Calculated properties

## gaseous Ga(allyl)Me, name: (allyl)(methyl)gallium
G0W0@ωB97X-D3(BJ)//ωB97X-D3(BJ) results
remark: not checked against measurements
binding energy of occupied level 13 (counted from the highest, with levels of like energy grouped): 21.6 eV
binding energy of occupied level 14 (counted from the highest, with levels of like energy grouped): 22.0 eV
binding energy of occupied level 15 (counted from the highest, with levels of like energy grouped): 25.1 eV
binding energy of occupied level 16 (counted from the highest, with levels of like energy grouped): 25.3 eV
binding energy of occupied level 17 (counted from the highest, with levels of like energy grouped): 25.6 eV